Computed values

At the SevenNet-0 (machine-learned potential) level, Mg₃SSe₂ (space group Cm) shows a shear modulus (Hill average) of 17.31 GPa, a Young's modulus (Hill average) of 46.36 GPa, an elastic constant C11 of 75.44 GPa, an elastic constant C12 of 35.80 GPa, an elastic constant C13 of 30.41 GPa and an elastic constant C33 of 88.74 GPa.

According to HSE12s, a N atom occupying a C lattice site (N_C) (site 5 of 7) in C₇Nb₃TaTi₃ (space group R3m) (4.76% N) has a density of states within about 0.4 eV of the Fermi level of 0.235 states/eV per atom.